First-principles data

Calculations on orthorhombic ZrNbAs in Pnma with r²SCAN yield an arsenic 4p occupation number per atom of 3.6 and a centre of gravity of the occupied As 4p states with respect to the Fermi energy of -4.65 eV.
Calculations on monoclinic Ba₆CuIn₂N in C2/m with r²SCAN yield an indium 5p occupation number per atom of 3.1, a centre of gravity of the occupied In 5p states with respect to the Fermi energy of -0.57 eV, a nitrogen 2p occupation number per atom of 4.7 and a centre of gravity of the occupied N 2p states with respect to the Fermi energy of -1.96 eV.
With r²SCAN, we obtain for monoclinic VW₂MoCr in P2₁/m a chromium 3d occupation number per atom of 5.2 and a centre of gravity of the occupied Cr 3d states with respect to the Fermi energy of -1.92 eV.
With r2SCAN+rVV10, we obtain for Cs6Au2H3Cl in C2/m a cesium 5p occupation number per atom of 6.0, a band center ε_5p − E_VBM of occupied Cs states of -9.26 eV, a gold 5d occupation number per atom of 9.9, a band center ε_5d − E_VBM of occupied Au states of -2.86 eV, a hydrogen 1s occupation number per atom of 1.6 and a band center ε_1s − E_VBM of occupied H states of -1.42 eV.
With r²SCAN, we obtain for orthorhombic Sc₅Ni₂Te₂ in Pnma a tellurium 5p occupation number per atom of 4.7 and a centre of gravity of the occupied Te 5p states with respect to the Fermi energy of -4.24 eV.
Calculations on tetragonal YMg₁₂ in I4/mmm with r²SCAN yield an yttrium 4d occupation number per atom of 2.7 and a centre of gravity of the occupied Y 4d states with respect to the Fermi energy of -1.13 eV.
With r²SCAN, we obtain for AgPaSiO5 in C2/c a silicon 3p occupation number per atom of 0.8, a band center ε_3p − E_VBM of occupied Si states of -4.43 eV, an oxygen 2p occupation number per atom of 4.8 and a band center ε_2p − E_VBM of occupied O states of -2.94 eV.
With r²SCAN, we obtain for orthorhombic BaCoN in Pnma a barium 5p occupation number per atom of 6.0, a band center ε_5p − E_VBM of occupied Ba states of -13.14 eV, a cobalt 3d occupation number per atom of 7.6, a band center ε_3d − E_VBM of occupied Co states of -1.83 eV, a nitrogen 2p occupation number per atom of 4.5 and a band center ε_2p − E_VBM of occupied N states of -3.32 eV.
Calculations on orthorhombic Cu₂Au₃Zn₄ in Immm with r²SCAN yield a copper 3d occupation number per atom of 9.8, a centre of gravity of the occupied Cu 3d states with respect to the Fermi energy of -2.82 eV, a gold 5d occupation number per atom of 9.8, a centre of gravity of the occupied Au 5d states with respect to the Fermi energy of -5.06 eV, a zinc 3d occupation number per atom of 10 and a centre of gravity of the occupied Zn 3d states with respect to the Fermi energy of -7.77 eV.
Calculations on monoclinic Rb₂LaPaSe₄ in P2/m with r2SCAN+rVV10 yield a rubidium 4p occupation number per atom of 6.0, a centre of gravity of the occupied Rb 4p states with respect to the Fermi energy of -12.65 eV, a lanthanum 5d occupation number per atom of 1.8, a lanthanum 4f occupation number per atom of 0.2, a centre of gravity of the occupied La 4f states with respect to the Fermi energy of -3.12 eV and a protactinium 6d occupation number per atom of 2.3.
With r²SCAN, we obtain for orthorhombic Zn₅Ga in Amm2 a zinc 3d occupation number per atom of 10, a centre of gravity of the occupied Zn 3d states with respect to the Fermi energy of -8.05 eV, a gallium 4s occupation number per atom of 1.4, a centre of gravity of the occupied Ga 4s states with respect to the Fermi energy of -6.90 eV, a gallium 4p occupation number per atom of 3.1 and a centre of gravity of the occupied Ga 4p states with respect to the Fermi energy of -4.49 eV.
Calculations on monoclinic YCuC in C2/m with r²SCAN yield an yttrium 4d occupation number per atom of 2.1, a centre of gravity of the occupied Y 4d states with respect to the Fermi energy of -3.00 eV, a copper 3d occupation number per atom of 9.7, a centre of gravity of the occupied Cu 3d states with respect to the Fermi energy of -3.23 eV, a carbon 2p occupation number per atom of 3.2 and a centre of gravity of the occupied C 2p states with respect to the Fermi energy of -4.83 eV.
Calculations on orthorhombic LaMoB₄ in Pbam with r²SCAN yield a boron 2p occupation number per atom of 2.4 and a band center ε_2p − E_VBM of occupied B states of -3.73 eV.
Calculations on tetragonal CaNi₂Ga₂ in P4/nmm with r²SCAN yield a nickel 3d occupation number per atom of 8.9, a centre of gravity of the occupied Ni 3d states with respect to the Fermi energy of -1.87 eV, a gallium 4s occupation number per atom of 1.4, a centre of gravity of the occupied Ga 4s states with respect to the Fermi energy of -6.65 eV, a gallium 4p occupation number per atom of 2.6 and a centre of gravity of the occupied Ga 4p states with respect to the Fermi energy of -2.86 eV.
With r2SCAN+U+rVV10, we obtain for monoclinic C₄H₈K₂N₄NiO₁₀ in P2₁/c an oxygen 2p occupation number per atom of 4.7, a band center ε_2p − E_VBM of occupied O states of -4.87 eV, a nitrogen 2p occupation number per atom of 3.4, a band center ε_2p − E_VBM of occupied N states of -5.45 eV, a hydrogen 1s occupation number per atom of 0.4 and a band center ε_1s − E_VBM of occupied H states of -8.42 eV.
With r2SCAN+rVV10, we obtain for rhombohedral CsRb₂BiI₆ in R3 a bismuth 6p occupation number per atom of 2.2, an iodine 5p occupation number per atom of 5.5 and a band center ε_5p − E_VBM of occupied I states of -0.70 eV.
Calculations on K3LiAs2O7 in C2221 with r²SCAN yield a potassium 3p occupation number per atom of 6.0, a band center ε_3p − E_VBM of occupied K states of -11.02 eV, an arsenic 4s occupation number per atom of 0.5, a band center ε_4s − E_VBM of occupied As states of -7.64 eV, an arsenic 4p occupation number per atom of 1.2 and a band center ε_4p − E_VBM of occupied As states of -3.91 eV.
With r²SCAN, we obtain for monoclinic Sc₂Ru₃Al₂ in C2/m a scandium 3d occupation number per atom of 1.8, a centre of gravity of the occupied Sc 3d states with respect to the Fermi energy of -2.11 eV, a ruthenium 4d occupation number per atom of 7.5, a centre of gravity of the occupied Ru 4d states with respect to the Fermi energy of -2.28 eV, an aluminum 3p occupation number per atom of 2.2 and a centre of gravity of the occupied Al 3p states with respect to the Fermi energy of -3.38 eV.
Calculations on tetragonal BaAuGa₂Ge in P4mm with r²SCAN yield a gallium 4p occupation number per atom of 2.3, a centre of gravity of the occupied Ga 4p states with respect to the Fermi energy of -3.00 eV, a germanium 4s occupation number per atom of 1.6, a centre of gravity of the occupied Ge 4s states with respect to the Fermi energy of -8.07 eV, a germanium 4p occupation number per atom of 2.9 and a centre of gravity of the occupied Ge 4p states with respect to the Fermi energy of -3.05 eV.
Calculations on hexagonal Ba₃Ir(CN)₃ in P6₃/m with r²SCAN yield a nitrogen 2p occupation number per atom of 4.0 and a band center ε_2p − E_VBM of occupied N states of -5.23 eV.
Calculations on tetragonal BiSn₄Te₃ in I4/mmm with r2SCAN+rVV10 yield a bismuth 6s occupation number per atom of 1.7, a centre of gravity of the occupied Bi 6s states with respect to the Fermi energy of -10.84 eV, a bismuth 6p occupation number per atom of 3.3, a centre of gravity of the occupied Bi 6p states with respect to the Fermi energy of -2.69 eV, a tin 5s occupation number per atom of 1.8 and a centre of gravity of the occupied Sn 5s states with respect to the Fermi energy of -6.47 eV.
Calculations on trigonal Rb₃Na₂CuF₉ in P3̄m1 with r²SCAN yield a rubidium 4p occupation number per atom of 6.0, a centre of gravity of the occupied Rb 4p states with respect to the Fermi energy of -6.95 eV, a copper 3d occupation number per atom of 8.6, a centre of gravity of the occupied Cu 3d states with respect to the Fermi energy of -3.25 eV, a fluorine 2p occupation number per atom of 5.7 and a centre of gravity of the occupied F 2p states with respect to the Fermi energy of -1.41 eV.
Calculations on tetragonal Ba₂AtBrF₂ in P4mm with r2SCAN+rVV10 yield a barium 5p occupation number per atom of 6.0, a band center ε_5p − E_VBM of occupied Ba states of -11.36 eV, an astatine 6p occupation number per atom of 5.7, a band center ε_6p − E_VBM of occupied At states of -0.74 eV, a bromine 4p occupation number per atom of 5.8 and a band center ε_4p − E_VBM of occupied Br states of -1.48 eV.
Calculations on orthorhombic SrCoNb₂N₄ in Cmcm with r²SCAN yield a cobalt 3d occupation number per atom of 7.5, a centre of gravity of the occupied Co 3d states with respect to the Fermi energy of -3.05 eV, a niobium 4d occupation number per atom of 3.2, a centre of gravity of the occupied Nb 4d states with respect to the Fermi energy of -4.49 eV, a nitrogen 2p occupation number per atom of 4.2 and a centre of gravity of the occupied N 2p states with respect to the Fermi energy of -4.75 eV.
With r²SCAN, we obtain for TlUO2(HSeO3)(SeO3) in P21/c a thallium 6s occupation number per atom of 1.9, a band center ε_6s − E_VBM of occupied Tl states of -2.18 eV, a thallium 6p occupation number per atom of 0.5, a band center ε_6p − E_VBM of occupied Tl states of -2.53 eV, a uranium 6d occupation number per atom of 1.7 and a band center ε_6d − E_VBM of occupied U states of -3.51 eV.
With r2SCAN+rVV10, we obtain for monoclinic LaBiSe₃ in P2₁/m a selenium 4p occupation number per atom of 4.6 and a band center ε_4p − E_VBM of occupied Se states of -2.17 eV.
Calculations on monoclinic ZnSb₂ in P2₁/c with r2SCAN+rVV10 yield a zinc 3d occupation number per atom of 10, a band center ε_3d − E_VBM of occupied Zn states of -7.28 eV, an antimony 5s occupation number per atom of 1.7, a band center ε_5s − E_VBM of occupied Sb states of -9.44 eV, an antimony 5p occupation number per atom of 3.7 and a band center ε_5p − E_VBM of occupied Sb states of -2.81 eV.
With r²SCAN, we obtain for cubic NaLuPd₆O₈ in Pm3̄ a lutetium 5d occupation number per atom of 1.2, a centre of gravity of the occupied Lu 5d states with respect to the Fermi energy of -5.03 eV, a lutetium 4f occupation number per atom of 14, a centre of gravity of the occupied Lu 4f states with respect to the Fermi energy of -4.20 eV, a palladium 4d occupation number per atom of 8.6 and a centre of gravity of the occupied Pd 4d states with respect to the Fermi energy of -3.12 eV.
Calculations on orthorhombic La₁₂Ga₅Al in Immm with r²SCAN yield a lanthanum 5d occupation number per atom of 2.1, a centre of gravity of the occupied La 5d states with respect to the Fermi energy of -1.14 eV, a lanthanum 4f occupation number per atom of 0.1, a centre of gravity of the occupied La 4f states with respect to the Fermi energy of -0.73 eV, a gallium 4s occupation number per atom of 1.2 and a centre of gravity of the occupied Ga 4s states with respect to the Fermi energy of -5.76 eV.
Calculations on hexagonal TiMnSn in P6₃/mmc with r²SCAN yield a titanium 3d occupation number per atom of 3.0, a centre of gravity of the occupied Ti 3d states with respect to the Fermi energy of -1.69 eV, a manganese 3d occupation number per atom of 5.7, a centre of gravity of the occupied Mn 3d states with respect to the Fermi energy of -3.20 eV, a tin 5s occupation number per atom of 1.4 and a centre of gravity of the occupied Sn 5s states with respect to the Fermi energy of -8.53 eV.
With r²SCAN, we obtain for SrPtGe in I41md a platinum 5d occupation number per atom of 9.2, a centre of gravity of the occupied Pt 5d states with respect to the Fermi energy of -3.37 eV, a germanium 4s occupation number per atom of 1.6, a centre of gravity of the occupied Ge 4s states with respect to the Fermi energy of -8.72 eV, a germanium 4p occupation number per atom of 3.2 and a centre of gravity of the occupied Ge 4p states with respect to the Fermi energy of -2.79 eV.
With r²SCAN, we obtain for orthorhombic Ca₅In₂N₄ in Cmce an indium 5s occupation number per atom of 1.1, a centre of gravity of the occupied In 5s states with respect to the Fermi energy of -6.18 eV, an indium 5p occupation number per atom of 1.8, a centre of gravity of the occupied In 5p states with respect to the Fermi energy of -2.88 eV, a nitrogen 2p occupation number per atom of 4.6 and a centre of gravity of the occupied N 2p states with respect to the Fermi energy of -2.24 eV.